Calculated properties

## Hf3Ru2Ir in P4/mmm
SevenNet-0 (machine-learned potential) results
energy of formation: -0.83 eV per atom